Computed values

crystal & space group & theory & remark & electron effective mass [m_0] \\
\hline
C₁₆H₈Te₃ & P2₁2₁2₁, orthorhombic & r²SCAN+D3(BJ) & doubtful & 4.21 \\